compound; symmetry; case; method; remark; mean phonon-defect scattering rate (1.5 THz) [ns⁻¹]; mean phonon-defect scattering rate (2 THz) [ns⁻¹]
Ga1 In1 O4 Zn1; R3m, no. 160; Y at the Ga position (Y_Ga), modeled as ordered, uncharged defects at 1E20/cm³; r2SCAN + T-matrix and Boltzmann transport; "this method missed its lab check; the real, disordered material conducts heat much less well"; 0.69; 5.5